PBEsol on HSE06 geometries gives the Ta–H complex (Ta_{Hf}–H_{i}) in hafnium(IV) oxide (HfO2) (Pca21, No. 29) (charge -3, spin 1/2, about C1 symmetry, nucleus: Hf with 8 O at 2.03 to 2.61 Å, 3.65 Å from the atom with the most spin) (remark: the electron may be partly the host's own) a net spin within the atom's Voronoi cell of 0.006 electrons.